DFT results

DFT-PBEsol run on RbHg2AlTe4 (I222) finished: average volume per atom = 36 Å³ per atom